Q: What does r²SCAN with HSE06 band edges give for a N substitutional on O in brookite (titanium dioxide) (8c site (0.18, 0.51, 0.35)) (remark: further charges may be stable)?
A: The photoluminescence linewidth at 300 K for recombination of a conduction-band electron with the defect in charge state 0 is 0.66 eV.

Task: estimate the r²SCAN with HSE06 band edges result for antisite Ga on the Ge sublattice in Ga2GeO5 (Cmcm).
Answer: photoluminescence linewidth at 300 K for recombination of a conduction-band electron with the defect in charge state 0 0.72 eV